Task: estimate the optB88-vdW//r²SCAN+rVV10 result for the reaction C5H13O2Si* + H2 → C5H14O2Si + H* at a full inhibitor layer of trimethoxy(propyl)silane (bound by Si(nPr)(OMe)3 + H* → SiC5H13O2* + CH4O; 2.8 per nm²) on amorphous SiO₂ surface bearing 4.1 OH groups per nm² (1.45 nm² supercell) (remark: r2SCAN+rVV10 missed its lab check on layers' densities and losses; one patch of a glass that a learned potential made; the slab has a lower form).
Answer: transition-state energy (relative to the separated reactants) 2.57 eV, largest barrier from a minimum on the path itself 2.57 eV, reaction energy (from the separated reactants to the adsorbed products) 1.56 eV, reaction energy (from the separated reactants to the separated products) 2.33 eV and desorption energy of the gaseous product 0.77 eV

Task: estimate the rev-vdW-DF2//r²SCAN+rVV10 result for the reaction Ru(dmbd)(CO)3 → Ru(dmbd)(CO)2* + CO* (Ru(dmbd)(CO)3 = tricarbonyl(2,3-dimethylbutadiene)ruthenium) at a full inhibitor layer of pyridine (bound by pyridine → pyridine*; 2.5 per nm²) on clean ruthenium (0001) surface (1.57 nm² supercell) (remark: not checked against measurements; other bonds change too; the inhibitors move aside, over an unknown barrier; the top may be a constrained point on the way into the layer).
Answer: transition-state energy (relative to the separated reactants) 1.19 eV

Q: What does HSE06-D3(BJ)//r²SCAN+rVV10 give for the reaction Ru(chd)(CO)3 → Ru(chd)(CO)2* + CO (Ru(chd)(CO)3 = tricarbonyl(1,3-cyclohexadiene)ruthenium) at a full inhibitor layer of acetylacetone (enol) (bound by Hacac + NH2* → C5H7O2* + NH3; 3.4 per nm²) on a-Si₃N₄ surface bearing 4.3 NH₂ groups and 4.3 NH groups per nm² (1.16 nm² supercell) (remark: not checked against measurements; from a constrained structure, not a true saddle; its edge-sharing tetrahedra may be unusually reactive; one patch of a glass that a learned potential made; the slab has a lower form)?
A: The transition-state energy (relative to the separated reactants) is 5.10 eV, the activation barrier (from the adsorbed state) is 5.72 eV and the shift of the transition-state energy by the inhibitor (inhibited less uninhibited surface, each at its best site) is 4.30 eV.

Q: What does r²SCAN+rVV10 give for the reaction O-H* + Hf(MeCp)2Me2 → O-Hf(MeCp)Me2* + MeCpH (Hf(MeCp)2Me2 = dimethylbis(methylcyclopentadienyl)hafnium) at a full inhibitor layer of butanethiol (bound by BuSH + OH* → C4H9S* + H2O; 3.3 per nm²), less one molecule per cell, on amorphous HfO₂ surface bearing 6.7 OH groups per nm² (1.19 nm² supercell) (remark: not checked against measurements; an unconfirmed saddle; one patch of a glass that a learned potential made)?
A: The transition-state energy (relative to the separated reactants) is 0.42 eV, the activation barrier (from the adsorbed state) is 1.29 eV and the shift of the transition-state energy by the inhibitor (inhibited less uninhibited surface, each at its best site) is 0.47 eV.

Task: estimate the rev-vdW-DF2//r²SCAN+rVV10 result for the reaction O-H* + MoO2Cl2 → O-MoO2Cl* + HCl at a full inhibitor layer of CF3C2H4SH (bound by CF3C2H4SH + OH* → C3H4SF3* + H2O; 2.7 per nm²), less one molecule per cell, on amorphous Al₂O₃ surface bearing 7.2 OH groups per nm² (1.11 nm² supercell) (remark: not checked against measurements; from a constrained structure, not a true saddle; one patch of a glass that a learned potential made; the slab has a lower form).
Answer: transition-state energy (relative to the separated reactants) 0.08 eV and activation barrier (from the adsorbed state) 1.24 eV

Q: What does r²SCAN+rVV10 give for the reaction HfCp2Me2 → Hf(C5H5)2Me* + Me* (HfCp2Me2 = bis(cyclopentadienyl)dimethylhafnium) at a full inhibitor layer of 3-hexyne (bound by hexyne → C6H9* + ½ H2; 3.4 per nm²), less one molecule per cell, on bare W(110) (1.48 nm² cell) (remark: not checked against measurements; from a constrained structure, not a true saddle)?
A: The transition-state energy (relative to the separated reactants) is 1.86 eV, the activation barrier (from the adsorbed state) is 2.67 eV and the shift of the transition-state energy by the inhibitor (inhibited less uninhibited surface, each at its best site) is 4.26 eV.

Task: estimate the r²SCAN+rVV10 result for the reaction CoCp2 → Co(C5H5)* + C5H5* (CoCp2 = bis(cyclopentadienyl)cobalt) at a full inhibitor layer of acetylacetone (enol) (bound by Hacac → C5H7O2* + ½ H2; 2.7 per nm²), less one molecule per cell, on clean copper (111) surface (1.48 nm² supercell) (remark: not checked against measurements; an unconfirmed saddle; the inhibitors move aside, over an unknown barrier).
Answer: transition-state energy (relative to the separated reactants) 0.52 eV, activation barrier (from the adsorbed state) 1.58 eV and shift of the transition-state energy by the inhibitor (inhibited less uninhibited surface, each at its best site) 0.37 eV